DFT results

Within r²SCAN+rVV10, a surface Hf atom (bonded to 6 O, and to Cl of the adsorbate; 1.9 Å below the adsorbate-free surface's top heavy atom) beside intact adsorbed Cl2 on hydroxyl-covered monoclinic HfO$_{2}$($\bar{1}$11) with OH densities of 2.3 nm⁻² (terminal) and 2.3 nm⁻² (bridging) (at a coverage of 0.76/nm²) is found to have a min. Hf-O bond distance of 2.00 Å, a longest Hf–O bond length of 2.25 Å and a surface–adsorbate Hf–Cl bond length of 3.08 Å.